HSE06 ΔSCF on r²SCAN+rVV10 geometries predicts that a Br atom (bonded to Hf of the surface) of reacted HBr (split into Br (on Hf) and H (on O)) on amorphous HfO2 with 6.7 F per nm² (coverage 0.84 per nm²) (remark: its lab check passed, but had no case like this; one small patch, and a learned potential made the glass; the surface is metastable, as it has a lower form; other products may be lower) has a core-level Br 3d5/2 binding energy (from the vacuum level of the adsorbate-free surface, calibrated to one measured line) of 73.62 eV.